| formula | space group | system | functional | result |
|---|---|---|---|---|
| MgTeTi | No. 156 | - | r2SCAN+rVV10 | density ρ 4.04 g cm⁻³; energy relative to the most stable decomposition products 139 meV atom⁻¹; cohesive energy 3.63 eV atom⁻¹; density of states at the Fermi level 0.28 per eV per atom |
| As3Fe2Ta | No. 31 | - | r2SCAN+rVV10 | magnetization M 0.11 μB per atom |
| BaK2S5Ti | No. 4 | - | rev-vdW-DF2 | mean atomic volume 24.8 Å^3/atom |
| COSeTh2 | No. 156 | - | DFT-r2SCAN | mean atomic volume 20.8 Å^3/atom |
| Al6BeNaNi4O18 | No. 11 | - | DFT-r2SCAN | magnetization M 0.00 μB per atom |
| As3Sr3Y | No. 161 | ISPIN = 1 | DFT-r2SCAN | density ρ 4.80 g cm⁻³; cohesive energy 4.07 eV atom⁻¹ |
| Co2Fe2Ga2NbZr | No. 115 | double counting: fixed, bands: r2scan, kelvin: 600 | r2SCAN+DMFT at 600 K with a fixed double counting | magnetic-ion PDOS normalized to the total DOS at the poorer DMFT gap edge (0 when the gap is absent or determined by a wide band) 0.00 % |
| GeReS2Se | No. 14 | - | DFT-HSE06 | calculated E_g (direct) 1.04 eV; calculated electronic band gap E_g with SOC included 0.84 eV |